First-principles data

| Formula | Space group | Method | Calculated band gap [eV] |
|---|---|---|---|
| hexagonal Mn2SiN | P6_3/mmc | r2SCAN meta-GGA | 0.00 |